{"compound": "NaBiS2", "space_group": "Fdd2", "method": "PBE", "remark": "doubtful: it includes the strain energy of another functional's geometry", "heat of formation [eV per atom]": -0.78}
{"compound": "In3PAs2", "space_group": "C222", "method": "r2SCAN+rVV10", "harmonic mean of the directional hole effective masses [m₀]": 0.068}
{"compound": "Na4SiCS6", "space_group": "C2", "method": "PBE", "average electron effective mass [m₀]": 1.06}
{"compound": "Ga2AlP3", "space_group": "P3m1", "system": "P3m1 order with 33% unlike pairs", "method": "PBEsol", "calculated minimum vertical band gap [eV]": 1.459}
{"compound": "Sc4AlN5", "space_group": "Immm", "system": "under biaxial strain of +4.5% in the (001) plane", "method": "WC", "mean atomic volume [Å^3/atom]": 11.5}
{"compound": "AuCuIn", "space_group": "Cmcm", "system": "under biaxial strain of -2% in the (001) plane", "method": "PBE", "mean atomic volume [Å^3/atom]": 17.3}
{"compound": "Lu3CuS3Te2", "space_group": "P-62m", "system": "(10-10) in-plane biaxial strain of +3%, no out-of-plane cell relaxation", "method": "PBEsol+D3", "calculated E_gap [eV]": 1.34}
{"compound": "CaCdAsI", "space_group": "P-6m2", "method": "PBEsol0", "calculated E_gap [eV]": 0.44}